Simulation summary

Ga-Zn-O in the amorphous phase (Ga:Zn at. ratio 1:5), Ga atom (bonded to 4 O; 3.50 Å from the defect) at interstitial H (charge -1; as H on metal; nearest metals Zn at 1.6 Å, Zn at 1.8 Å, Zn at 3.1 Å, Zn at 3.2 Å and Ga at 3.3 Å) by HSE06 on r²SCAN geometries (remark: such values missed their lab check; a learned potential made the glass; usually not the lowest form at this charge) => ⁷¹Ga quadrupole coupling C_Q (eQV_zz/h) -10.5 MHz
the reaction CH3CH(CH3)O* → CH3CHCH3* + O* on Si/Ti-terminated C54-TiSi2(131) (axes a < b < c) by RPBE//rev-vdW-DF2 (remark: not checked against measurements) => ΔE_r (each adsorbed species calculated separately) -0.53 eV
h-BN, B-on-N antisite defect, at the measured lattice, charge -1, spin 1/2, about C3v symmetry, nucleus: B with 3 B at 1.57 Å, part of the defect and with the most spin by HSE06 (remark: in a test radical the isotropic part was over 25% off the all-electron value) => isotropic component of the boron-11 hyperfine interaction 25.7 MHz, ¹¹B anisotropic hyperfine constant b (A∥ = a + 2b) 24.4 MHz
monoclinic HfO2 in P21/c, Al on Hf's site next to Zr on Hf's site, charge 0, spin 1/2, about C1 symmetry, nucleus: Hf with 7 O at 2.04 to 2.29 Å, 2.29 Å from the atom with the most spin by r²SCAN on HSE06 geometries (remark: a lower, rearranged state exists) => atomic spin population (Voronoi partitioning) -0.011 electrons
In-Zn-O in the amorphous phase (In:Zn at. ratio 2:1), O atom (bonded to 2 In and 1 Zn; to 2 In and 2 Zn without the defect; 2.95 Å from the defect) at an O vacancy holding two H (charge +2; as one H on metal and a hydroxyl; the missing O was bonded to 3 In and 1 Zn; nearest metals In at 2.1 Å, In at 2.1 Å, In at 2.6 Å, Zn at 2.9 Å and In at 3.2 Å) by HSE06 on r²SCAN geometries (remark: such values missed their lab check; a learned potential made the glass) => ¹⁷O quadrupole coupling C_Q (eQV_zz/h) 5.92 MHz
AlRh in Pm3̄m, Si diffusion by exchange with a vacancy, starting pair Si_Rh–V_Rh, lowest pair with Si at Al's site, elemental or spontaneous-vacancy rich limits, no competing compounds by optB86b-vdW on r²SCAN geometries (remark: the same calculation in r2SCAN missed its lab check; an upper bound; diffusion in real samples may be far faster) => E_a for diffusion, equilibrium c_v, Rh-rich 4.45 eV, E_a for diffusion, equilibrium c_v, Al-rich 2.72 eV
Pt2Si in I4/mmm by PBEsol + non-self-consistent spin-orbit coupling on rescaled r²SCAN geometries (remark: not checked against measurements) => bulk Sharvin conductance per unit area in the [100] direction at 300 K 0.480 ×10¹⁵ S/m²
hydroxylated m-ZrO₂(001) at a bridging OH coverage of 7.5 nm⁻², O atom (in C9H21O3Ti; bonded to C and Ti; one of 2 alike) of the adsorbed product of the step O-H* + Ti(OiPr)4 → O-Ti(OiPr)3* + iPrOH, areal coverage of 0.93 per square nanometer by r²SCAN+rVV10 (remark: the product may have lower forms) => length of the O–C bond 1.41 Å, length of the O–Ti bond 1.83 Å, Δz above the uppermost heavy atom of the adsorbate-free surface 1.7 Å
substitutional H at the O site in amorphous Al₂O₃ between two Ru(0001) electrodes, N = 10.5×10¹³ cm⁻², a-Al₂O₃ site coordinated to 3 Al, 8.1 Å from the electrode's outermost plane at interface 1 by HSE06 (remark: one site in one model; includes another atom's leaving its site; includes a wider rearrangement of the stack; run without spin; not checked against measurements) => E^f at E_F of the metal electrode, vs. H₂ and O₂ molecules 2.11 eV
bare a-Al₂O₃, etch step CH3F(g) → CH3 (on 1 O) + F (on 1 Al), with the surface's O-Al and O-Al formed, and O-Al parted (CH3F breaking its C-F bond), lateral cell size: 1.11 nm² by HSE06-D3(BJ)//r²SCAN+rVV10 (remark: one patch of a glass that a learned potential made) => calculated E_gap (thin slab, incl. surface states, before reaction) 5.36 eV, E_HOMO (slab, before reaction, vs. vacuum) -8.05 eV, E_LUMO − E_vac of the slab before reaction -2.69 eV, calculated transition-state bandgap of the thin slab with surface states 3.73 eV, calculated E_g of the thin slab with adsorbed products, surface states included 4.71 eV
cubic diamond (C), substitutional Cr, charge -1, spin 1/2, about D2d symmetry, nucleus: C with 4 C at 1.50 to 1.56 Å, 2.57 Å from the atom with the most spin, mean of 8 alike by HSE06 => A_iso(¹³C) 4.58 MHz, ¹³C anisotropic hyperfine parameter b (A∥ = a + 2b) 1.36 MHz, atomic spin population (Voronoi partitioning) 0.004 electrons, local s-channel spin population (PAW-sphere projection) 0.001 electrons, PAW-sphere p spin population of the atom 0.003 electrons
Ba- and Nb-codoped o-HfO₂ (Pca2₁), Ba at 6.25% and Nb at 12.5% of the cation sublattice, stress-free, single Hf₂₆Nb₄Ba₂O₆₄ special quasirandom structure, collective polarization reversal through the Pbcm intermediate with oxygen crossing the cation planes by r2SCAN (remark: the same calculation in r2SCAN+rVV10 missed its lab check; real films switch at far lower fields) => intrinsic E_c from the steepest slope of the path (forward) 14.0 MV/cm, E_c,int from the path's maximum slope, backward direction 17.0 MV/cm
Al₇ScN₈ in Cm, K at the Sc position, chemically ordered alloy by DD-RSH-CAM => PL band width W(300 K) for electron capture by the -1 state 0.66 eV
cubic InP in F4̄3m, complex of C at the P position and Se at the P position, charge 0, Cs symmetry, local vibrational mode: the 3rd highest of 3, mainly a stretch of In-C by PBEsol at r²SCAN's lattice => harmonic vibrational frequency (64-site supercell, single k-point) 499 cm^-1
amorphous In-Ga-Zn oxide (In:Ga:Zn = 1:1:2), O atom (bonded to 4 Zn; 3.65 Å from the defect) at an O vacancy (charge +2; the missing O was bonded to 4 Zn; nearest metals Zn at 1.9 Å, Zn at 2.2 Å, Zn at 2.4 Å, Zn at 2.7 Å and Zn at 2.9 Å) by r2SCAN (remark: such values missed their lab check; a learned potential made the glass) => ¹⁷O quadrupole coupling C_Q (eQV_zz/h) 2.74 MHz, EFG asymmetry parameter η 0.74
third transition state (TS3) in the aqueous cleavage of the Si-Si bond of Si(SiH₃)F₂-SiH₃, a cluster model of silicon, by OH⁻, no further explicit waters, etchant at 1 mol/L, associative path; at this point: H transfer by ωB97M-V/SMD//B3LYP-D4 => IAO partial charge of the central Si 1.63 e, charge of the departing Si atom in the intrinsic atomic orbital basis -0.14 e
clean Si0.75Ge0.25(001)-2×1, band of the rock of AsH2 bonded to Si (one mode per cell) at the reacting site after the step AsH3(g) → AsH2* + H* (at the two atoms of one dimer (bare Si and bare Si)), 2.4 nm² cell by rev-vdW-DF2 (remark: not checked against measurements; the product may have lower forms) => I_IR per cell (E ⊥ surface) 1.8 km/mol
elementary step SiH₄(ads) + Cl(ads) → SiH₃(ads) + HCl(ads) on Si-terminated NbSi₂(101̄2) at a precoverage of 9.1 Cl nm⁻², periodic surface cell of 1.53 square nanometres by harmonic transition-state theory on RPBE//rev-vdW-DF2 (remark: the surface itself rearranges; an adsorbed state may be short-lived; the layer rearranges into a higher form than its reference, and a lower one may exist; the layer has a lower arrangement that the search missed; the barrier may be too high, as the path starts above the reactants' lowest state; the search may have missed a lower arrangement of the layer; may include a further rebuilding of the surface) => 200 °C forward rate constant per site at unit coverages, log10(k/s⁻¹) -27.9, 300 °C forward rate constant per site at unit coverages, log10(k/s⁻¹) -21.2, 400 °C forward rate constant per site at unit coverages, log10(k/s⁻¹) -16.4
AlH(CH₃)₂* → Al(CH₃)₂* + H*, Al/Ni-terminated NiAl(110), 2.4 acac nm⁻² precoverage, 1.64 nm² cell, acac: acetylacetonate by harmonic transition-state theory on RPBE//rev-vdW-DF2 => log10(reaction probability per collision from the gas) at 300 °C, site blocking by the layer ignored -2.9
rutile SnO₂ in P4₂/mnm, complex of F at the O position and Zn at the Sn position, lowest-energy configuration for each charge state by r2SCAN (remark: not checked against measurements) => lowest principal elastic dipole moment at charge -1 and E_F = E_v (positive sign: defect expands the lattice) -0.7 eV, middle principal elastic dipole moment at charge -1, Fermi level at VBM (sign convention: positive expands the crystal) 0.5 eV, largest principal elastic dipole component, q = -1, Fermi level referenced to and set at the VBM (positive sign for lattice dilation) 4.7 eV
In-Zn-O in the amorphous phase (In:Zn at. ratio 1:1), In atom (bonded to 5 O; 2.67 Å from the defect) at interstitial H (charge -1; as H on metal; nearest metals In at 1.8 Å, In at 2.7 Å, Zn at 2.9 Å, In at 2.9 Å and Zn at 3.5 Å) by r2SCAN (remark: such values missed their lab check, which had only other elements; a learned potential made the glass; the structure isn't a minimum in HSE06; usually not the lowest form at this charge) => nuclear quadrupole interaction constant C_Q(¹¹⁵In) -222 MHz, EFG asymmetry parameter η 0.82
β-Ga₂O₃, complex of F at the O position and Mg at the Ga position, charge +1, spin 1/2, on the O site with 3 Ga at a mean 1.91 Å and the Ga site with 6 O at a mean 2.00 Å, about C1 symmetry, nucleus: F with 1 Ga at 1.90 Å and 1 Mg at 2.11 Å, part of the defect, 3.1 Å from the atom with the most spin by r²SCAN on HSE06 geometries (remark: in a test radical the isotropic part was over 25% off the all-electron value) => isotropic ¹⁹F hyperfine coupling constant -4.13 MHz, axial component b of the fluorine-19 hyperfine interaction (A∥ = a_iso + 2b) 0.98 MHz
the gas-phase dissociation LaH(NMe2)2 → La(NMe2)2 + H by ωB97M-V//ωB97X-D3(BJ) (remark: not checked against measurements) => ΔE_diss(0 K) 3.01 eV
α-cristobalite SiO2(101) with 4.9 single silanols per nm², band of the Si-O stretch of OH bonded to Si (mixed with the motion of the slab's own bonds; the higher in wavenumber of 2 such; one mode per cell) at the reacting site before the step O-HfI3* + H2O → O-HfI2(OH)* + HI (earlier: HfI4 binds at O-H and loses I as HI), 1.6 nm² cell by rev-vdW-DF2 (remark: such values missed their lab check in r2SCAN+rVV10) => harmonic frequency 960 cm^-1